Simulation summary

At the r2SCAN+rVV10 level, Mn diffusion along the coherent interface of Cu(111) with two sheets of h-BN (matched at 1:1 surface cells, rotated by 0°, BN strained by 0.7% and 0.7%) (remark: the same calculation in r2SCAN missed its lab check; an idealized interface) shows an energy of substitutional Mn relative to the lowest-energy Mn configuration there of 0.00 eV, an excess energy of the Mn_Cu–V_Cu defect complex over the most favorable Mn state there of 0.95 eV and a ΔE_int for Mn (interstitial or interstitialcy, relative to the most stable Mn state there) of 1.21 eV. At the GGA-PBEsol level, Mn diffusion along the coincidence interface of Cu(111) with Al-terminated wurtzite AlN(0001) (matched at 13:9 surface cells, rotated by 13.9°, AlN strained by -2.2% and -2.2%) (remark: the same calculation in r2SCAN missed its lab check; an idealized interface) shows an energy of substitutional Mn relative to the lowest-energy Mn configuration there of 0.00 eV and an excess energy of the Mn_Cu–V_Cu defect complex over the most favorable Mn state there of 1.18 eV.